Simulation summary

DFT-r2SCAN predicts that ruthenium substituting for iron in Zr2FePtSb2 [I-42d] (1 of 4 replaced) has a lattice constant a of 6.278 Å, a lattice constant c of 12.46 Å, a mean distance from the doped site to its 8 nearest neighbours of 2.711 Å and a change in volume per atom of 1.320 %. HSE06+D3 gives a 2D slab of orthorhombic silicon diarsenide (3 ML) a mean distance to the nearest neighbour of 2.374 Å, a height between the outermost atoms of 21.07 Å and a mean spacing of the layers of 7.539 Å. DFT-PBEsol gives lead substituting for tin in Zr6IrSn2 [P-62m] (1 of 6 replaced) a substitution energy of 0.79 eV. DFT (LDA) predicts that InAl4AsSb4 [R3m] (remark: doubtful: it includes the strain energy of another functional's geometry) has an energy of formation of -0.19 eV/atom. HSE12s gives ZrTaAlC(10-10) [P6_3mc] (10.9 Å slab) a density of states within about 0.2 eV of the Fermi level of 0.504 states/eV per atom. DFT-r2SCAN predicts that the (10-10) surface of Pb3SnS4 [R-3m] (3.6 Å film) has an ionization energy of 4.64 eV. DFT-PBEsol predicts that Lu substituting for Sr in CsSrCO3F [Amm2] (1 in 4) (remark: doubtful: it relaxed to a cell whose proportions differ from the given one's by over 8%) has a calculated widest gap near the Fermi level of 4.170 eV and a calculated gap between filled and empty levels of 0.000 eV. DFT-PBEsol gives LiUN2(001) [I4_1/amd] (13.8 Å slab) a density of states within about 0.2 eV of the Fermi level of 0.950 states/eV per atom, a spin polarisation near the Fermi level of 96.85 % and a largest spin moment on one atom of 0.942 μB. DFT-r2SCAN predicts that manganese substituting for indium in Ni3In [Pm-3m] (1 of 8 replaced) (remark: doubtful) has a substitution energy of -0.43 eV. DFT-HSE06 predicts that the (010) surface of Cr2Ag2SbS6 [C2/m] (16.1 Å film) has a surface energy of 0.50 J/m2. DFT-PBEsol predicts that MnFe4Ni5 [P4/m] has an elastic constant C13 of 140.2 GPa, an elastic constant C33 of 328.8 GPa, an elastic constant C44 of 144.6 GPa, a largest spin moment on one atom of 2.512 μB, a Poisson's ratio (Hill average) of 0.266 and a longitudinal speed of sound in a polycrystal of 5.958 km/s. r2SCAN+rVV10 predicts that Ca2MgNi2 [Immm] has a volume of 20.6 Å³/atom.